When MnNiZn6 [Fm-3m] is calculated with r2SCAN (remark: not the ground state), the DOS near EF (about ±0.2 eV) is 0.461 states/eV per atom, the spin polarization ratio near the Fermi energy is -18.86 % and the maximum site-projected spin moment is 3.216 Bohr magnetons.
When trimanganese silicide [Pm-3n] (FM) is calculated with r2SCAN, the DOS near EF (about ±0.2 eV) is 1.017 states/eV per atom, the spin polarization ratio near the Fermi energy is 60.84 % and the maximum site-projected spin moment is 1.597 Bohr magnetons. When Mn3Si (DO3, Fm-3m) is measured, the ordered moment is 1.7 μB (for Mn, B site, neutron diffraction).
When tin ditelluride [P6_3mc] (ε_[0001] = +3%, uniaxial) is calculated with r²SCAN+D3(BJ), the DOS near EF (about ±0.2 eV) is 0.362 states/eV per atom, the elastic strain energy is 1.142 meV per atom and the σ_uniaxial (tensile > 0) is 0.342 GPa.
When BaSrNi2Sn2 [Cm] (biaxially strained by -0.75% in the (001) plane) is calculated with r2SCAN, the DOS near EF (about ±0.2 eV) is 0.547 states/eV per atom, the elastic strain energy is 0.764 meV per atom and the average in-plane normal stress (+ tensile, − compressive) is -0.589 GPa.
We ran PBEsol on PtPd2Ge4 [R-3m] and found that its DOS near EF (about ±0.2 eV) is 0.351 states/eV per atom.
When InAlPAs [I4_1md] is calculated with PBEsol, the DOS near EF (about ±0.2 eV) is 0.384 states/eV per atom.
When cubic tantalum carbide (biaxially strained by -3.6% in the (111) plane) is calculated with PBEsol, the DOS near EF (about ±0.2 eV) is 0.293 states/eV per atom, the mean magnitude of the group velocity on the Fermi surface is 9.925 10⁵ m/s, the elastic strain energy is 63.20 meV per atom and the average in-plane normal stress (+ tensile, − compressive) is -26.88 GPa.
We ran PBEsol on SrPdFeAl5 [Imm2] and found that its DOS near EF (about ±0.2 eV) is 0.608 states/eV per atom, its spin polarization ratio near the Fermi energy is -11.61 %, its Voigt–Reuss–Hill shear modulus is 41.48 GPa, its Young's modulus (Voigt–Reuss–Hill average) is 105.1 GPa, its maximum site-projected spin moment is 0.587 Bohr magnetons and its Poisson's ratio (Hill) is 0.266.
When Hf2Ag [Cmmm] is calculated with HSE06, the DOS near EF (about ±0.2 eV) is 1.020 states/eV per atom.
When Y4ScP5 [I4/m] is calculated with LDA, the DOS near EF (about ±0.2 eV) is 0.121 states/eV per atom.
When face-centered cubic platinum (ε_[001] = -3.6%, uniaxial) is calculated with MN15-L, the DOS near EF (about ±0.2 eV) is 1.682 states/eV per atom and the mean magnitude of the group velocity on the Fermi surface is 4.300 10⁵ m/s.
We ran PBEsol on WRu4NiAl2 [R-3m] (biaxially strained by -1.2% in the (10-10) plane) and found that its DOS near EF (about ±0.2 eV) is 0.693 states/eV per atom, its elastic strain energy is 5.656 meV per atom and its average in-plane normal stress (+ tensile, − compressive) is -5.782 GPa.